[harmonic transition-state theory on r2SCAN+rVV10//rev-vdW-DF2] Langmuir–Hinshelwood step acac(a) + HCOOH(a) → Hacac(a) + HCOO(a) over Ir(100), Hacac: acetylacetone (enol), acac: acetylacetonate (remark: the same calculation in rev-vdW-DF2 missed its lab check on barriers; the barrier may be too low, as DFT didn't follow the whole path; a lower minimum lies just before the saddle): log10 of the forward rate constant in s⁻¹ at 200 °C, per site at unit coverages = 11.9, log10 of the forward rate constant in s⁻¹ at 300 °C, per site at unit coverages = 11.7, log10 of the forward rate constant in s⁻¹ at 400 °C, per site at unit coverages = 11.6
[PBEsol on HSE06 geometries] low quartz (silica), fluorine–zirconium complex (F_O–Zr_Si), charge 0, spin 1/2, about C1 symmetry (remark: this charge is never the stable one): summed spin population Σρ(F) = 0.11 electrons, summed spin population Σρ(O) = 0.25 electrons, summed spin population Σρ(Si) = 0.19 electrons, summed spin population Σρ(Zr) = 0.45 electrons
[PBEsol with a finer k-mesh on r2SCAN+rVV10 geometries] short-circuited Mo(110)/Pca2_1-ZrO2(001)/Mo(110) heterostructure, 8 cation planes thick, bcc Mo strained to fit the film, abrupt single-domain model, polarization counted from cubic fluorite, with 1/2 O removed for each outermost cation at its top interface, polarized away from the top interface (remark: the same calculation in HSE06 missed its lab check): electron barrier Φe at the interface with negative bound polarization charge = 1.12 eV, n-type Schottky barrier with polarisation pointing towards the interface = 1.19 eV, Φp (P pointing away from the interface) = 2.73 eV, hole SBH at the interface on the head side of the polarization vector = 2.66 eV
[r2SCAN on HSE06 geometries] diamond cubic silicon [Fd-3m, No. 227], substitutional silver impurity (Ag_Si), charge +1, spin 1, about Cs symmetry, nucleus: Si with 4 Si at 2.34 to 2.38 Å, 6.09 Å from the atom with the most spin (remark: the ground state is unsure; the isotropic part lacks core polarization): ²⁹Si Fermi contact term = -4.11 MHz, ²⁹Si dipolar hyperfine coupling T (A∥ = a_iso + 2T) = -1.34 MHz